Calculated properties

Rh2 Ru7 (P-31m) | MACE-MPA-0 (machine-learned potential) | formation energy 0.1 eV/atom